At the r2SCAN-D4//ωB97X-D3(BJ) level, the gas-phase dissociative ionization e⁻ + MnEt(CO)4 → MnEt(CO)3 + CO⁺ + 2 e⁻ (remark: not checked against measurements) shows a thermochemical threshold at 0 K of 15.51 eV.
At the r2SCAN-D4//ωB97X-D3(BJ) level, the gas-phase dissociative ionization Co(CO)₂(NO)(py) + e⁻ → Co(CO)₂(NO)⁺ + C5H5N + 2 e⁻ (py: pyridine) (remark: not checked against measurements) shows a thermochemical threshold at 0 K of 9.40 eV.
At the CCSD(T)//ωB97X-D3(BJ) level, the gas-phase dissociative ionization e⁻ + TeCl(NHtBu) → TeCl + NHtBu⁺ (rearranged) + 2 e⁻ (remark: not checked against measurements) shows a thermochemical threshold at 0 K of 7.33 eV.
According to B2GP-PLYP-D3(BJ)//ωB97X-D3(BJ), the gas-phase dissociative electron attachment e⁻ + Fe(chd)(CO)3 → Fe(CO)3⁻ + chd (chd: 1,3-cyclohexadiene) (remark: not checked against measurements; the double hybrid and the other functionals disagree; a ground state's spin is unsure; spin-contaminated) has a thermochemical threshold at 0 K of 2.35 eV.
At the ωB97M-V//ωB97X-D3(BJ) level, the gas-phase dissociative electron attachment e⁻ + Ir(iPr-amd)(C2H4) → Ir(C2H4) + iPr-amd⁻ (iPr-amd: N,N'-diisopropylacetamidinato) (remark: not checked against measurements) shows a thermochemical threshold at 0 K of 1.84 eV.
According to CCSD(T)//ωB97X-D3(BJ), dissociative electron attachment to gas-phase AlCl₂(OCH₂CF₃) producing AlCl₂⁻ and OCH₂CF₃ (remark: not checked against measurements) has a thermochemical threshold at 0 K of 2.80 eV.
According to PBE0-D3(BJ)//ωB97X-D3(BJ), the gas-phase dissociative ionization e⁻ + NbF4(OiPr) → NbF3(OiPr)⁺ + F + 2 e⁻ (remark: not checked against measurements) has a thermochemical threshold at 0 K of 12.09 eV.
According to PBE0-D3(BJ)//ωB97X-D3(BJ), the gas-phase dissociative ionization e⁻ + NbF4(OtBu) → NbF3(OtBu)⁺ + F + 2 e⁻ (remark: not checked against measurements) has a thermochemical threshold at 0 K of 11.99 eV.
According to CCSD(T)//ωB97X-D3(BJ), the gas-phase dissociative ionization e⁻ + CuH(vtms) → Cu(vtms)⁺ (rearranged) + H + 2 e⁻ (vtms: vinyltrimethylsilane) (remark: not checked against measurements) has a thermochemical threshold at 0 K of 8.97 eV.
At the r2SCAN-D4//ωB97X-D3(BJ) level, the gas-phase dissociative electron attachment e⁻ + Cr(CO)4(SMe2) → Cr(CO)3(SMe2)⁻ + CO (remark: not checked against measurements; the double hybrid and the other functionals disagree) shows a thermochemical threshold at 0 K of 0.64 eV.
At the B2GP-PLYP-D3(BJ)//ωB97X-D3(BJ) level, the gas-phase ion-pair formation e⁻ + CoCp(CO)(OH2) → Co(CO)(OH2)⁺ + Cp⁻ + e⁻ (remark: not checked against measurements; a ground state's spin is unsure; spin-contaminated) shows a thermochemical threshold at 0 K of 6.67 eV.
At the CCSD(T)//ωB97X-D3(BJ) level, the gas-phase dissociative ionization e⁻ + SbH(NEtMe)2 → SbH(NEtMe)⁺ + NEtMe + 2 e⁻ (remark: not checked against measurements) shows a thermochemical threshold at 0 K of 8.78 eV.
At the ωB97M-V//ωB97X-D3(BJ) level, the gas-phase ion-pair formation e⁻ + La(OEt)3 → La(OEt)2⁺ + OEt⁻ + e⁻ (remark: not checked against measurements) shows a thermochemical threshold at 0 K of 7.75 eV.
At the ωB97M-V//ωB97X-D3(BJ) level, the gas-phase ion-pair formation e⁻ + In(NH2)(NHtBu)2 → In(NHtBu)2⁺ + NH2⁻ + e⁻ (remark: not checked against measurements) shows a thermochemical threshold at 0 K of 8.35 eV.
At the B2GP-PLYP-D3(BJ)//ωB97X-D3(BJ) level, the gas-phase dissociative ionization e⁻ + Sb(NEtMe)2(OH) → Sb(NEtMe)2⁺ + OH + 2 e⁻ (remark: not checked against measurements) shows a thermochemical threshold at 0 K of 9.41 eV.
According to PBE0-D3(BJ)//ωB97X-D3(BJ), the gas-phase ion-pair formation e⁻ + AsMe2(OiPr) → AsMe(OiPr)⁺ + CH3⁻ + e⁻ (remark: not checked against measurements) has a thermochemical threshold at 0 K of 9.84 eV.
According to B2GP-PLYP-D3(BJ)//ωB97X-D3(BJ), the gas-phase dissociative electron attachment e⁻ + ScCp2Br → ScCpBr + Cp⁻ (remark: not checked against measurements) has a thermochemical threshold at 0 K of 2.60 eV.
According to CCSD(T)//ωB97X-D3(BJ), the gas-phase dissociative electron attachment e⁻ + NiCl2(SMe2) → NiCl(SMe2)⁻ + Cl (remark: not checked against measurements; a large triples correction) has a thermochemical threshold at 0 K of 1.85 eV.
According to CCSD(T)//ωB97X-D3(BJ), the gas-phase ion-pair formation e⁻ + SiPhF2 → SiF2⁻ + Ph⁺ + e⁻ (remark: not checked against measurements) has a thermochemical threshold at 0 K of 10.16 eV.
At the CCSD(T)//ωB97X-D3(BJ) level, the gas-phase dissociative ionization e⁻ + TaCl3(OEt) → TaCl2(OEt)⁺ + Cl + 2 e⁻ (remark: not checked against measurements) shows a thermochemical threshold at 0 K of 10.99 eV.
At the PBE0-D3(BJ)//ωB97X-D3(BJ) level, the gas-phase dissociative electron attachment e⁻ + SeH(NHtBu) → SeH⁻ + NHtBu (remark: not checked against measurements) shows a thermochemical threshold at 0 K of 0.11 eV.
According to ωB97M-V//ωB97X-D3(BJ), the gas-phase dissociative electron attachment e⁻ + TeCl(OtBu) → Te(OtBu)⁻ + Cl (remark: not checked against measurements) has a thermochemical threshold at 0 K of 0.90 eV.
According to ωB97M-V//ωB97X-D3(BJ), the gas-phase ion-pair formation e⁻ + AlCl2(hmds) → AlCl2⁻ + hmds⁺ (rearranged) + e⁻ (hmds: bis(trimethylsilyl)amido) (remark: not checked against measurements) has a thermochemical threshold at 0 K of 8.08 eV.
According to r2SCAN-D4//ωB97X-D3(BJ), the electron-induced ion-pair dissociation of gaseous Cr(CO)₄(NH₃) into NH₃⁺ and Cr(CO)₄⁻ (remark: not checked against measurements) has a thermochemical threshold at 0 K of 9.35 eV.
At the CCSD(T)//ωB97X-D3(BJ) level, the gas-phase ion-pair formation e⁻ + SbCl3(py) → SbCl2(py)⁺ + Cl⁻ + e⁻ (py: pyridine) (remark: not checked against measurements) shows a thermochemical threshold at 0 K of 5.86 eV.